DFT results

Compound, Symmetry, System, Theory, Remark, Result
W2NiB2, Immm, -, HSE06 + SOC, -, "undoped conductivity over relaxation time (a, 300 K) 48 ×10¹⁸ per Ω m s; undoped conductivity over relaxation time (a, 600 K) 63 ×10¹⁸ per Ω m s; undoped conductivity over relaxation time (a, 900 K) 80 ×10¹⁸ per Ω m s; undoped conductivity over relaxation time (b, 300 K) 41 ×10¹⁸ per Ω m s; undoped conductivity over relaxation time (b, 600 K) 57 ×10¹⁸ per Ω m s; undoped conductivity over relaxation time (b, 900 K) 77 ×10¹⁸ per Ω m s"
lithium hexathiohypodiphosphate (Li4P2S6), "P-3m1, #164", p-type carriers, r2SCAN + SOC, -, Seebeck coefficient at 300 K (doping 1e+18 per cm³) 532 μV/K; Seebeck coefficient at 300 K (doping 1e+19 per cm³) 336 μV/K; Seebeck coefficient at 300 K (doping 1e+20 per cm³) 155 μV/K; Seebeck coefficient at 300 K (doping 1e+21 per cm³) 43 μV/K
FrCuPuS3, Cmcm, -, r2SCAN+rVV10, "has imaginary modes; may be too low, without LO-TO splitting", highest phonon frequency 319 cm-1
SrLaNiRuO6, Pc, -, r2SCAN+U, -, highest phonon frequency 716 cm-1; highest longitudinal phonon frequency at gamma 715 cm-1; mean phonon frequency 317 cm-1; Debye temperature of the mean phonon frequency 607 K; widest phonon gap 67 cm-1; zero point energy 58.9 meV/atom